DFT results

Task: estimate the r²SCAN+rVV10 result for the reaction BH3(g) → BH2* + H* (dissociative adsorption) at the two atoms of one dimer (bare Ge and bare Ge) on unpassivated, adsorbate-free Ge(001) surface, 2×1 (2.56 nm² cell) (remark: other bonds change too).
Answer: ZPE(product) − ZPE(separated reactants) 0.06 eV